Computed values

The initial uptake of MoCl5 after the inhibitor pentanenitrile (100 Pa; a layer with a one-molecule gap in each cell wherever it stays) on W(110) (clean) vs. a-SiO2 (4.1 OH nm⁻²) (p_precursor = 10 Pa) was studied in transition-state theory on r2SCAN+rVV10 (no better than guessing on published processes) (remark: this method missed its lab check on sticking probabilities; first steps on ideal surfaces, not a film's selectivity; one patch of a glass that a learned potential made; the slab has a lower form; this approach missed its lab check on selectivity; uptake on SiO2 may be too low; uptake on W(110) may be too high), where its log10 uptake rate on W(110) minus log10 uptake rate on SiO2 at 250 °C equals 1.0, its log10 uptake rate on W(110) minus log10 uptake rate on SiO2 at 400 °C equals 1.8 and its log10 uptake rate on W(110) minus log10 uptake rate on SiO2 at 550 °C equals 2.2.